Si(100)-(2×1) surface with one NH2 and one H per dimer and all NH2 groups aligned on one side of the row, reaction aniline → NHPh* + H* (by N-H scission, opening one of the surface's Si-Si bonds), cell footprint 1.18 nm²
functional: ωB97M-V//r²SCAN+rVV10
remark: r2SCAN+rVV10 missed its lab check on barriers; the saddle covers only part of the step
activation barrier (from the adsorbed state): 1.22 eV
transition-state energy (relative to the separated reactants): 0.54 eV

amorphous SiO2 with 4.1 Si-CH3 groups/nm², reaction aniline → NHPh* + H* (by N-H scission, opening one of the surface's Si-O bonds), cell footprint 1.45 nm²
functional: r²SCAN+rVV10
remark: this method missed its lab check on barriers; may include the release of crowding strain; one patch of a glass that a learned potential made; the saddle covers only part of the step; the slab may have a lower form
activation barrier (from the adsorbed state): 1.28 eV
transition-state energy (relative to the separated reactants): 0.45 eV